Simulation summary

- Hf₃In₃Al₂ (No. 189): HSE06 incompressibility 99 GPa
- In₃AlPSb₃ (No. 38): PBEsol incompressibility 50 GPa
- Hf2ZrAl6 (P6/mmm): PET-OMat-S (machine-learned potential) incompressibility 109 GPa
- Al₃GaC₂O₂ (No. 42): SevenNet-l3i5 (machine-learned potential) incompressibility 161 GPa
- Ca₂TiO₄ (No. 55): PBEsol incompressibility 140 GPa
- Rb4HCl3 (Pm-3m): PET-OMAD-S (machine-learned potential) incompressibility 16 GPa
- Ba2Sr2SSe3 (Pmmm): PET-MAD-S 1.6 (machine-learned potential) incompressibility 43 GPa
- Cu2InAlTe4 (I-4): PBEsol incompressibility 54 GPa
- Mg₄Pd₂GaAl (No. 187): PBEsol incompressibility 81 GPa
- Ta₄WMoAg₂ (No. 38): PET-OMAD-S (machine-learned potential) incompressibility 201 GPa
- NbVC (No. 129): PBEsol incompressibility 255 GPa
- Li2TeF6 (P-31m): SevenNet-l3i5+D3(BJ) (machine-learned potential) incompressibility 54 GPa